First-principles data

Q: What does HSE06 give for Ga4HgSb4Te in R3m?
A: The calculated energy gap is 0.45 eV.

Task: estimate the AMSET without the carriers' screening of phonons (r²SCAN's bands fitted to HSE06's, with spin-orbit coupling) result for O4Y2 in C2/m.
Answer: hole mobility at 600 K (AMSET) 1 cm² V⁻¹ s⁻¹, peak thermoelectric power factor (PF) for holes calculated with AMSET at 600 K 3.6 μW/(cm K²), thermoelectric power from AMSET for 10¹⁹ holes/cm³ at 600 K 557 uV/K, peak p-type ZT at 600 K with an assumed lattice thermal conductivity 0.20, hole drift mobility along the second-best axis at T = 600 K from AMSET 1 cm² V⁻¹ s⁻¹ and polar optical phonon scattering rate of holes in the pure crystal at 600 K 604.2 per ps

Q: What does HSE06 give for Al4Na2O16Si4Sr in Iba2?
A: The calculated energy gap is 6.63 eV.

Task: estimate the HSE06 result for Ba2CuO2I in P21/m.
Answer: formation energy from the elements -2.06 eV per atom

Task: estimate the HSE06 result for In5S3Sb3 in Pmm2.
Answer: calculated lowest direct bandgap 0.44 eV

Q: What does Boltzmann equation in r²SCAN+U give for Cu2NiO5Si in C2/m (remark: without scattering by spins)?
A: The ratio of maximum to minimum directional lattice thermal conductivity at 300 K from the Boltzmann transport equation with r2SCAN+U is 2.54, the r2SCAN+U BTE phonon thermal conductivity κph in the direction of poorest heat conduction at 300 K is 4.28 W/m-K, the r2SCAN+U BTE lattice thermal conductivity κ_lat at 300 K, averaged over x, y and z is 6.99 W/m-K and the average κ_lat (r2SCAN+U, 300 K, grain size 20 nm) is 2.36 W/m-K.

Task: estimate the r²SCAN result for a (100)-oriented surface of CaSrTl in Pnma.
Answer: γ_surf 0.57 J/m^2

Q: What does r²SCAN give for a (023)-oriented surface of ScSe3Y in Cmcm?
A: The γ_surf is 0.59 J/m^2.

Q: What does HSE06 give for CuI5Y4 in C2/m?
A: The ρ is 5.15 g/cc and the decomposition energy (negative if stable) is 14 meV per atom.

Q: What does Boltzmann equation in r²SCAN, with Sb's mass set to 248 give for Ca2OSb2Sr2 in I4/mmm (temperature: 300, mass of: Sb, mass: 248.0)?
A: The orientation-averaged phonon thermal conductivity at 300 K from the Boltzmann transport equation using r²SCAN and a modified mass for one element is 3.15 W/m-K, the maximum directional κL at 300 K from the r2SCAN phonon Boltzmann transport equation with one element's mass modified is 3.87 W/m-K, the lowest directional κL at 300 K (r2SCAN, phonon BTE, mass of one element altered) is 1.70 W/m-K, the lattice thermal conductivity anisotropy κ_max/κ_min at 300 K with one element's mass changed (BTE, r2SCAN) is 2.28, the orientationally averaged lattice thermal conductivity κl at 300 K with monoisotopic elements and mass substitution on one species (Peierls–Boltzmann equation, r2SCAN) is 3.17 W/m-K and the average phonon linewidth-to-frequency ratio at 300 K from the r2SCAN Boltzmann transport equation with the mass of one element modified is 3.20 %.

Q: What does r²SCAN give for As3O3S in R-3?
A: The formation energy from the elements is -0.63 eV per atom.

Q: What does r²SCAN give for CaPdAu2 in P4/mmm (no spin)?
A: The K0 is 100 GPa.

Q: What does r²SCAN+rVV10 give for a (111)-oriented surface of PdSbSnSr in Cmcm (remark: perhaps lowered by a distortion)?
A: The γ_surf is 0.77 J/m^2.

Task: estimate the r²SCAN result for N5Zr4 in I4/m.
Answer: formation energy from the elements -1.79 eV per atom

Q: What does r²SCAN+rVV10 give for RhTa5 in C2/m?
A: The formation energy from the elements is -0.25 eV per atom.

Task: estimate the r²SCAN result for a (0001)-oriented surface of Ba3CaGa3 in P63/mmc.
Answer: γ_surf 0.53 J/m^2

Task: estimate the AMSET without the carriers' screening of phonons (r²SCAN's bands fitted to HSE06's, with spin-orbit coupling) result for Mg2CdTeSe2 in Cmc21.
Answer: relative contribution of polar optical phonons to electron scattering in the pure crystal at 600 K 96 %, AMSET peak σS² along the most favourable axis divided by σS² along the least favourable axis at equal n-type doping and 600 K 1.1, peak n-type thermoelectric power factor S²σ at 600 K along the most favorable axis, from AMSET 3.5 μW/(cm K²), electrical conductivity σ calculated with AMSET for 10¹⁹ cm⁻³ electron doping at 600 K 93 S/cm and μn from AMSET at 600 K and 10¹⁹ electrons/cm³ 58 cm² V⁻¹ s⁻¹

Q: What does r²SCAN give for Mg2RuH6 in Fm-3m?
A: The calculated energy gap is 3.51 eV.

Q: What does r²SCAN+rVV10 give for AsSc5Se5 in C2/m?
A: The ωp,min over all directions is 2.97 eV, the maximum directional plasma frequency ωp,max is 3.73 eV, the ħω_p,a is 2.99 eV, the ωp,b is 3.73 eV, the plasma energy along the c direction is 3.47 eV and the Fermi velocity (RMS average) is 5.45 10⁵ m/s.

Q: What does BSE on r²SCAN give for H2KO3PS in Cm?
A: The S K-edge linear dichroism is 0.80 Mb and the Bethe-Salpeter exciton binding energy Eb of the first S 1s absorption peak is 3.3 eV.

Task: estimate the r²SCAN+rVV10 result for AuPt in R-3m.
Answer: formation energy from the elements 0.02 eV per atom

Q: What does r²SCAN give for Ag2Bi2Sr in P4/nmm?
A: The ρ is 8.43 g/cc, the crystal binding energy relative to isolated atoms is 2.80 eV per atom and the density of states at the Fermi level is 0.27 per eV per atom.

Task: estimate the ensemble Monte Carlo (on r²SCAN's valleys corrected by HSE06) result for Mg2CdZn2Te5 in I-4m2.
Answer: relative decrease in electron velocity between the peak-velocity field and twice that field 31 %, electron peak velocity v_peak 1.48 10⁷ cm/s, field required for 90% of maximum electron velocity 20 kV/cm, electron mobility parallel to the electric field (Monte Carlo) 810 cm² V⁻¹ s⁻¹, threshold field Eth for peak electron velocity 27 kV/cm and average electron energy at 100 kV/cm 0.647 eV

Q: What does the bands' velocities (r²SCAN, with PBEsol's spin-orbit correction) give for Nb3Sb in Pm-3n?
A: The r2SCAN plasma energy including any spin-orbit correction is 2.28 eV.

Task: estimate the r²SCAN result for Bi4Nb2O11 in P-1.
Answer: shear modulus G 42 GPa and modulus of elasticity 106 GPa

Q: What does r²SCAN give for Co4CuS8 in F-43m?
A: The shear modulus G is 28 GPa and the modulus of elasticity is 77 GPa.

Task: estimate the r²SCAN, with independent particles result for HfRuGa in P-62m.
Answer: imaginary part of the film's refractive index at 193 nm 2.35, refractive index n of the film at 193 nm 1.48 and absorber thickness for OD = 3 at λ = 193 nm 46 nm

Task: estimate the r²SCAN, for the best-conducting or the mean polarisation result for B2SiV5 in I4/mcm (wavelength: 430, thickness: 10) (remark: above a zero of ε1 at 0.42 eV that is too damped to count).
Answer: energy of the lowest-lying plasmon mode for the most conducting or the mean polarization 22.36 eV

Task: estimate the r²SCAN with independent particles and HSE06's gap result for BeCu2GeS4 in I-4 (gap: HSE06, wavelength: 589, thickness: 500).
Answer: difference in optical absorption threshold between polarizations 0.18 eV, absorption coefficient at 589 nm 0.00 per μm, photovoltaic efficiency limit for an absorber thickness of 500 nm 10.5 % and high-frequency dielectric constant ε∞ in the independent-particle approximation 6.82

Q: What does linear response in r²SCAN give for HfN6Zr5 in C2/m?
A: The electron-phonon coupling parameter λel-ph is 0.83.

Task: estimate the r²SCAN+rVV10 result for Mg5STe4 in I-4 (temperature: 300).
Answer: r2SCAN-BTE phonon thermal conductivity at 300 K, maximised over all directions 8.12 W/m-K, average LTC at 300 K excluding isotope scattering, from r2SCAN Boltzmann transport calculations 8.03 W/m-K, four-phonon contribution to the total scattering rate of heat-carrying phonons at 300 K (BTE, r2SCAN) 14.0 %, mean free path above which phonons carry half of the heat at 300 K (Boltzmann transport, r²SCAN) 168.8 nm, r2SCAN-BTE κl ∥ a at 300 K 8.12 W/m-K and r2SCAN lattice thermal conductivity κL in the b direction at 300 K from the phonon Boltzmann equation 8.12 W/m-K

Task: estimate the HSE06 result for FeV(PO4)2F2 in P-1.
Answer: κ-weighted median phonon MFP (HSE06, BTE, 300 K) 11.0 nm and relative contribution of four-phonon processes to the scattering of heat-carrying modes at 300 K, from the Boltzmann transport equation with HSE06 13.0 %